DFT-HSE06 run on BaGaH5 (barium gallium hydride) in Pmn21 finished: theoretical band gap = 4.17 eV
DFT-HSE06 run on Ca2AsF in Pmmn finished: theoretical band gap = 1.75 eV
DFT-HSE06 run on BaLa2Se4 in I-42d finished: theoretical band gap = 2.57 eV
DFT-r2SCAN run on intermetallic YAu in Cmcm finished: theoretical band gap = 0.00 eV
DFT-HSE06 run on GeTe2 in P-3m1 finished: theoretical band gap = 0.00 eV [observed: GeTe2 (phase not stated): optical gap = 0.7 eV (film, crystallised by annealing at 200 C, 100 nm thick, Tauc plot)]
DFT-r2SCAN run on CoCu2GeSe4 in I-4 finished: theoretical band gap = 0.49 eV
r²SCANh run on Cs2CuMnCl6 (cesium copper manganese chloride) in I4/mmm finished: theoretical band gap = 1.34 eV
r²SCAN0 run on chalcopyrite GaAgTe2 finished: theoretical band gap = 2.14 eV [observed: band gap = 1.32 eV (chalcopyrite, 300 K)]
DFT-HSE06 run on Sr3GeBr2 in Immm finished: theoretical band gap = 0.46 eV
GW (G0W0 from HSE06) run on Rb2Se2O5 in P1 finished: theoretical band gap = 6.88 eV
DFT-HSE06 run on Mg4Nb2O9 (magnesium niobium oxide) in P-3c1 finished: theoretical band gap = 5.27 eV
DFT-HSE06 run on BaAl2H8 (barium aluminum hydride) in P4/mnc finished: theoretical band gap = 3.35 eV
DFT-r2SCAN run on K2TiS3 (potassium titanium sulfide) in C2/c finished: theoretical band gap = 1.49 eV
r²SCAN+rVV10 run on intermetallic Co8Ni in I4/mmm finished: theoretical band gap = 0.00 eV
DFT-r2SCAN run on Ag6CdF12 (silver cadmium fluoride) in R-3 finished: theoretical band gap = 0.00 eV
DFT-HSE06 run on Cs2Pt3Se4 in Fmmm finished: theoretical band gap = 2.27 eV
r²SCAN+rVV10 run on B1 BaS finished: theoretical band gap = 2.50 eV [observed: band gap = 3.78 eV (rock salt, indirect)]
r²SCAN+rVV10 run on ZnAu2C4N4 in C2/c finished: theoretical band gap = 2.57 eV
GW (G0W0 from r²SCAN) run on C3N3F3 in C2/c finished: theoretical band gap = 8.93 eV
GW (G0W0 from HSE06) run on Al3AgAs2Se2 in P-4m2 finished: theoretical band gap = 2.61 eV
r²SCAN+rVV10 run on MgN2H6Cl2 in Imma finished: theoretical band gap = 5.53 eV
DFT-r2SCAN run on intermetallic TiHg in P4/mmm finished: theoretical band gap = 0.00 eV
DFT-HSE06 run on LuMg2Cr3S8 (lutetium magnesium chromium sulfide) in R-3m finished: theoretical band gap = 2.56 eV
DFT-HSE06 run on MnIrO4 in Cmmm finished: theoretical band gap = 0.00 eV